| Crystal | Case | Theory | Remark | ΔBE(Ti 2p3/2) vs. the substrate peak [eV] | Initial-state component of the Ti 2p3/2 binding energy shift with respect to the substrate line [eV] | Screening component of the substrate-referenced titanium 2p3/2 binding-energy shift [eV] |
|---|---|---|---|---|---|---|
| bare TiN(100) | surface Ti atom (bonded to 5 N, and to S of the adsorbate; 0.1 Å below the adsorbate-free surface's top heavy atom) beside intact adsorbed H2S, coverage 0.86 per nm² | r2SCAN ΔSCF on r2SCAN+rVV10 geometries | its lab check passed, but had no case like this | 0.06 | 0.13 | -0.07 |